Computed values

- amorphous In-Ga-Zn oxide (In:Ga:Zn = 4:1:1), O atom (bonded to 3 In; 3.64 Å from the defect) at an O vacancy holding one H (charge -1; as H on metal; the missing O was bonded to 4 In; nearest metals In at 1.8 Å, In at 2.1 Å, In at 2.5 Å, In at 2.5 Å and Ga at 3.4 Å): DFT (r2SCAN) (remark: not checked against measurements; a learned potential made the glass; it may ionize in a larger cell; metals trap two of the electrons, and in HSE06 such forms are almost never as stable as charge +1; without the cell's charged background, about 0.2 eV higher per unit of positive charge; with the core hole its sign may differ) initial-state O 1s binding energy relative to the average for oxygen in the defect-free film -0.11 eV, O 1s binding energy shift in the initial-state approximation, relative to the same atom without the defect 0.24 eV
- amorphous In-Zn-O with In:Zn = 5:1, O atom (bonded to 3 In and 1 Zn; 3.75 Å from the defect) at an O vacancy (charge 0; the missing O was bonded to 3 In and 1 Zn; nearest metals In at 2.0 Å, In at 2.2 Å, In at 2.5 Å, Zn at 3.3 Å and In at 3.5 Å): DFT (r2SCAN) (remark: not checked against measurements; a learned potential made the glass; it may ionize in a larger cell; with the core hole its sign may differ) initial-state O 1s binding energy relative to the average for oxygen in the defect-free film -0.20 eV, O 1s binding energy shift in the initial-state approximation, relative to the same atom without the defect -0.07 eV
- amorphous Ga-Zn-O with Ga:Zn = 1:1, O atom (bonded to 1 Ga and 3 Zn; 3.85 Å from the defect) at an O vacancy with one H 2.2 Å away (charge -1; as H on metal; the missing O was bonded to 1 Ga and 3 Zn; the metals nearest to the vacant site are Ga at 1.5 Å, Zn at 1.7 Å, Zn at 1.8 Å, Zn at 2.0 Å and Ga at 3.3 Å): DFT (r2SCAN) (remark: not checked against measurements; a learned potential made the glass; metals trap two of the electrons; without the cell's charged background, about 0.2 eV higher per unit of positive charge; with the core hole its sign may differ) initial-state O 1s binding energy relative to the average for oxygen in the defect-free film 0.35 eV, O 1s binding energy shift in the initial-state approximation, relative to the same atom without the defect 0.08 eV
- amorphous In-Ga-O with In:Ga = 1:5, O atom (bonded to 1 In and 2 Ga; 3.95 Å from the defect) at interstitial H (charge +1; as a hydroxyl; nearest metals Ga at 2.3 Å, Ga at 2.5 Å, Ga at 2.6 Å, Ga at 3.0 Å and Ga at 3.2 Å): DFT (r2SCAN) (remark: not checked against measurements; a learned potential made the glass; without the cell's charged background, about 0.2 eV higher per unit of positive charge; with the core hole its sign may differ) initial-state O 1s binding energy relative to the average for oxygen in the defect-free film -0.62 eV, O 1s binding energy shift in the initial-state approximation, relative to the same atom without the defect 0.14 eV
- amorphous In-Ga-O with In:Ga = 1:2, O atom (neighbours Ga at 1.87 Å (which has 4 O), Ga at 2.02 Å (3 O), In at 2.10 Å (5 O), In at 2.34 Å (6 O); 2.65 Å from the defect) at an O vacancy holding two H (charge 0; as two H on metals; the missing O was bonded to 2 Ga; nearest metals Ga at 1.7 Å, Ga at 1.9 Å, Ga at 2.6 Å, In at 3.4 Å and In at 3.5 Å): DFT (r2SCAN) (remark: not checked against measurements; a learned potential made the glass; includes a lasting rearrangement of the glass; with the core hole its sign may differ) initial-state O 1s binding energy relative to the average for oxygen in the defect-free film 0.75 eV, O 1s binding energy shift in the initial-state approximation, relative to the same atom without the defect 0.72 eV
- a-InGaZnO (In:Ga:Zn = 1:3:6), O atom (bonded to 1 In, 1 Ga and 1 Zn; to 1 In, 1 Ga and 2 Zn without the defect; 2.28 Å from the defect) at an O vacancy holding one H (charge +1; as H on metal; the missing O was bonded to 1 In, 1 Ga and 2 Zn; nearest metals Zn at 1.9 Å, Zn at 2.0 Å, Ga at 2.4 Å, In at 2.4 Å and Zn at 2.9 Å): DFT (r2SCAN) (remark: not checked against measurements; a learned potential made the glass; without the cell's charged background, about 0.2 eV higher per unit of positive charge; with the core hole its sign may differ) initial-state O 1s binding energy relative to the average for oxygen in the defect-free film 0.11 eV, O 1s binding energy shift in the initial-state approximation, relative to the same atom without the defect 0.45 eV
- amorphous In-Ga-Zn oxide (In:Ga:Zn = 1:1:4), O atom (bonded to 1 In and 2 Zn; 3.03 Å from the defect) at interstitial H (charge -1; as a hydroxyl; nearest metals Zn at 2.5 Å, Zn at 2.5 Å, In at 2.7 Å, Zn at 2.7 Å and Zn at 2.8 Å): DFT (r2SCAN) (remark: not checked against measurements; a learned potential made the glass; metals trap two of the electrons, and in HSE06 such forms are almost never as stable as charge +1; includes a lasting rearrangement of the glass; without the cell's charged background, about 0.2 eV higher per unit of positive charge; with the core hole its sign may differ) initial-state O 1s binding energy relative to the average for oxygen in the defect-free film -0.46 eV, O 1s binding energy shift in the initial-state approximation, relative to the same atom without the defect 0.10 eV
- amorphous Ga2O3, O atom (bonded to 3 Ga; 2.68 Å from the defect) at an O vacancy (charge 0; the missing O was bonded to 3 Ga; nearest metals Ga at 1.4 Å, Ga at 1.6 Å, Ga at 2.3 Å, Ga at 3.1 Å and Ga at 3.6 Å): DFT (r2SCAN) (remark: not checked against measurements; a learned potential made the glass; with the core hole its sign may differ) initial-state O 1s binding energy relative to the average for oxygen in the defect-free film 0.23 eV, O 1s binding energy shift in the initial-state approximation, relative to the same atom without the defect 0.06 eV
- a-InGaZnO (In:Ga:Zn = 3:1:1), O atom (bonded to 4 In; 3.53 Å from the defect) at interstitial H (charge +1; as a hydroxyl; nearest metals In at 2.5 Å, Ga at 2.6 Å, In at 2.7 Å, In at 2.7 Å and In at 2.7 Å): DFT (r2SCAN) (remark: not checked against measurements; a learned potential made the glass; without the cell's charged background, about 0.2 eV higher per unit of positive charge; with the core hole its sign may differ) initial-state O 1s binding energy relative to the average for oxygen in the defect-free film 1.02 eV, O 1s binding energy shift in the initial-state approximation, relative to the same atom without the defect 0.14 eV
- amorphous In-Ga-O with In:Ga = 2:1, O atom (bonded to 2 In and 1 Ga; 2.92 Å from the defect) at an O vacancy (charge 0; the missing O was bonded to 2 In and 2 Ga; nearest metals Ga at 1.6 Å, Ga at 1.7 Å, In at 2.6 Å, In at 2.8 Å and Ga at 3.4 Å): DFT (r2SCAN) (remark: not checked against measurements; a learned potential made the glass; includes a lasting rearrangement of the glass; with the core hole its sign may differ) initial-state O 1s binding energy relative to the average for oxygen in the defect-free film -0.25 eV, O 1s binding energy shift in the initial-state approximation, relative to the same atom without the defect 0.01 eV
- amorphous In-Zn oxide (In:Zn = 1:3), O atom (bonded to 1 In and 2 Zn; to 2 In and 2 Zn without the defect; 1.84 Å from the defect) at interstitial H (charge +1; as a hydroxyl; nearest metals Zn at 2.4 Å, Zn at 2.4 Å, Zn at 2.6 Å, Zn at 2.6 Å and In at 2.6 Å): DFT (r2SCAN) (remark: not checked against measurements; a learned potential made the glass; without the cell's charged background, about 0.2 eV higher per unit of positive charge; with the core hole its sign may differ) initial-state O 1s binding energy relative to the average for oxygen in the defect-free film 0.22 eV, O 1s binding energy shift in the initial-state approximation, relative to the same atom without the defect 0.05 eV
- amorphous InGaZnO4, O atom (of a hydroxyl; neighbours In at 2.21 Å (which has 6 O), In at 2.22 Å (6 O), Ga at 2.23 Å (5 O); H at 0.965 Å; 0.96 Å from the defect) at interstitial H (charge +1; as a hydroxyl; nearest metals Ga at 2.6 Å, In at 2.7 Å, In at 2.7 Å, Ga at 3.0 Å and Zn at 3.4 Å): DFT (r2SCAN) (remark: not checked against measurements; a learned potential made the glass; includes a lasting rearrangement of the glass; without the cell's charged background, about 0.2 eV higher per unit of positive charge; with the core hole its sign may differ) initial-state O 1s binding energy relative to the average for oxygen in the defect-free film 0.38 eV, O 1s binding energy shift in the initial-state approximation, relative to the same atom without the defect 0.91 eV
- a-InGaZnO (In:Ga:Zn = 2:3:1), O atom (bonded to 3 Ga; 3.64 Å from the defect) at an O vacancy with one H 3.9 Å away (charge -1; as H on metal; the missing O was bonded to 1 In, 2 Ga and 1 Zn; the metals nearest to the vacant site are Zn at 1.5 Å, Ga at 1.8 Å, Ga at 2.1 Å, Zn at 2.6 Å and In at 3.6 Å): DFT (r2SCAN) (remark: not checked against measurements; a learned potential made the glass; metals trap two of the electrons, and in HSE06 such forms are almost never as stable as charge +1; without the cell's charged background, about 0.2 eV higher per unit of positive charge; with the core hole its sign may differ) initial-state O 1s binding energy relative to the average for oxygen in the defect-free film 0.05 eV, O 1s binding energy shift in the initial-state approximation, relative to the same atom without the defect -0.44 eV
- amorphous In-Ga-Zn oxide (In:Ga:Zn = 5:1:3), O atom (bonded to 4 In; 3.47 Å from the defect) at an O vacancy (charge +2; the missing O was bonded to 2 In and 2 Zn; nearest metals Zn at 1.8 Å, Zn at 2.0 Å, In at 2.4 Å, In at 2.4 Å and Ga at 3.1 Å): DFT (r2SCAN) (remark: not checked against measurements; a learned potential made the glass; includes a lasting rearrangement of the glass; without the cell's charged background, about 0.2 eV higher per unit of positive charge; with the core hole its sign may differ) initial-state O 1s binding energy relative to the average for oxygen in the defect-free film 0.05 eV, O 1s binding energy shift in the initial-state approximation, relative to the same atom without the defect 0.03 eV
- a-InGaZnO (In:Ga:Zn = 4:2:3), O atom (bonded to 2 In, 1 Ga and 1 Zn; 3.13 Å from the defect) at an O vacancy holding one H (charge -1; as H on metal; the missing O was bonded to 1 In, 1 Ga and 1 Zn; nearest metals Ga at 1.8 Å, Zn at 2.5 Å, In at 2.6 Å, Zn at 3.0 Å and In at 3.5 Å): DFT (r2SCAN) (remark: not checked against measurements; a learned potential made the glass; it may ionize in a larger cell; metals trap two of the electrons, and in HSE06 such forms are almost never as stable as charge +1; without the cell's charged background, about 0.2 eV higher per unit of positive charge; with the core hole its sign may differ) initial-state O 1s binding energy relative to the average for oxygen in the defect-free film 0.47 eV, O 1s binding energy shift in the initial-state approximation, relative to the same atom without the defect 0.20 eV
- In2O3 in the amorphous state, O atom (bonded to 4 In; 3.57 Å from the defect) at an O vacancy (charge 0; the missing O was bonded to 4 In; nearest metals In at 2.0 Å, In at 2.1 Å, In at 2.3 Å, In at 2.8 Å and In at 3.4 Å): DFT (r2SCAN) (remark: not checked against measurements; a learned potential made the glass; the structure isn't a minimum in HSE06; it may ionize in a larger cell; with the core hole its sign may differ) initial-state O 1s binding energy relative to the average for oxygen in the defect-free film 0.21 eV, O 1s binding energy shift in the initial-state approximation, relative to the same atom without the defect 0.13 eV